First-principles data

[ωB97M-V/SMD//B3LYP-D4 with 12 explicit outer waters] monocation [Cr(C2H3O2)2(H2O)4]⁺ in water solution, octahedral, quartet, ligand bound by 2 carboxyl O; ligand, in any protonation state: acetate: total IAO charge of the explicit outer hydration shell = 0.34 e